9R-BaRuO$_3$ / HSE06 / calculated VBM–CBM gap: 0.37 eV
Rb$_3$Nb$_2$AsSe$_{11}$ in Cc, at the r2SCAN+rVV10 geometry / DD-r²SCANH with spin-orbit coupling / calculated VBM–CBM gap: 2.22 eV
NaBO2 in R-3c / vdW-DF-cx / calculated VBM–CBM gap: 4.32 eV
Tl3PS4 in Pnma / r²SCANh / calculated VBM–CBM gap: 2.98 eV [experiment: band gap 2.2 eV (from P K emission and absorption edges, error 0.3 eV, X-ray emission and absorption)]